Calculations on Rb3Ce3MgSe8 (space group R-3m, no. 166) with r2SCAN+rVV10 yield a magnetic moment on the cerium atom of 0.42 Bohr magnetons.

Calculations on La3Pd (space group Cmcm, no. 63) with DFT (r2SCAN) yield a shortest La–Pd bond length of 2.99 Å.